Within LDA, ordered Ba₀.₅Sr₀.₅AgP (P3̄m1) is found to have a formation energy per atom of -0.81 eV per atom. Ti₈Co₃Cu₅ (P4mm) was studied in SevenNet-0 (machine-learned potential), where its cell volume per atom equals 14.1 Å³/atom. hexagonal MoSi₂ (-1.5% strain along the [112̄0] axis, no transverse cell relaxation) was studied in mTASK, where its median energy of optical transitions equals 4.040 eV. Ta5W4Mo (P4/mmm) (-3% uniaxial strain along [110]) was studied in PET-MAD-S 1.6 (machine-learned potential), where its cell volume per atom equals 16.7 Å³/atom. Cd₂Hg₃ZnS₆ (Cm) was studied in EV93, where its electron band mass equals 0.12 mₑ. anti-CdI2-type Ti₂O was studied in r2SCAN, where its cell volume per atom equals 12.2 Å³/atom. RbZnCrF₆ (P312) was studied in PET-OMat-S (machine-learned potential), where its cell volume per atom equals 17.3 Å³/atom. ordered Ge₀.₇₅Si₀.₂₅ (P2₁/m) (-1% (001) biaxial strain) was studied in r2SCAN, where its energy difference ΔE with respect to the unstrained lattice equals 2.873 meV/atom and its average in-plane normal stress (+ tensile, − compressive) equals -1.956 GPa.